Zn7Ga3 (C2/m) by DFT (r2SCAN) -> elastic constant C46 -2.8 GPa
Ti6RuAs2 (P-62m) by DFT (r2SCAN) -> Ti 3d orbital occupancy per atom 2.9, mean energy of the filled titanium 3d states measured from the Fermi level -1.65 eV, Ru 4d orbital occupancy per atom 7.4, mean energy of the filled ruthenium 4d states measured from the Fermi level -3.03 eV, As 4s orbital occupancy per atom 1.6, mean energy of the filled arsenic 4s states measured from the Fermi level -11.96 eV
ZrZnAl4 (Cmmm) by DFT (r2SCAN) -> bare plasma frequency ωpl 4.36 eV, vF,rms 5.41 ×10⁵ m/s, resistivity–mean free path product (ρλ) 15.2 ×10⁻¹⁶ Ω m², plasma frequency along the direction where it is lowest 3.50 eV, ħω_p (max) 5.17 eV, ρλ product along the best axis 11.7 ×10⁻¹⁶ Ω m²
As5Se8 (F-43m) by r2SCAN+rVV10 -> N(EF) 0.28 per eV per atom
C9H10N2S (P-1) by r2SCAN+rVV10 -> average partial charge on carbon by Bader partitioning 0.21 e, average partial charge on hydrogen by Bader partitioning 0.06 e, average partial charge on nitrogen by Bader partitioning -1.29 e, average partial charge on sulfur by Bader partitioning 0.04 e
CaY3Si8 (P-4m2) by DFT (r2SCAN) -> average volume of calcium atoms by Bader partitioning 13.5 Å³, average volume of yttrium atoms by Bader partitioning 16.2 Å³, average volume of silicon atoms by Bader partitioning 21.7 Å³
Hf2PdAl (P4/nmm) by DFT (r2SCAN) -> imaginary part of the dielectric constant due to interband transitions at 3 eV 11, imaginary part of the dielectric constant due to interband transitions at 5 eV 9.4
Zr4FeRh (P4/mcc) by DFT (r2SCAN) -> Vzz(Zr) 8.60 ×10²¹ V/m², quadrupole asymmetry parameter for zirconium 0.83, magnitude of the Zr quadrupole coupling constant 36.6 MHz, highest-frequency Zr NQR line 9.96 MHz, Vzz(Fe) -3.64 ×10²¹ V/m², quadrupole asymmetry parameter for iron 0.00
ZrFe6Sn6 (P6/mmm) by DFT (r2SCAN) -> imaginary part of the dielectric constant due to interband transitions at 3 eV 20, imaginary part of the dielectric constant due to interband transitions at 5 eV 10
Te6O11Cl2 (Cmcm) by r2SCAN with spin–orbit coupling -> r²SCAN bandgap including SOC 3.39 eV
AcMgAgP2 (P3m1) by r2SCAN shifted to the HSE06 gap -> theoretical excess of the optical onset over the energy gap 0.63 eV, energy at which direct absorption first reaches 10 per micrometre 2.24 eV, 589 nm absorption coefficient due to k-conserving transitions 4.5 per μm, ideal solar conversion efficiency of a 0.5 micron thick PV cell without phonon-assisted absorption 14.0 %
Y2Co2In (Immm) by DFT (r2SCAN) -> average partial charge on yttrium by Bader partitioning 1.53 e, average partial charge on cobalt by Bader partitioning -1.09 e, average partial charge on indium by Bader partitioning -0.88 e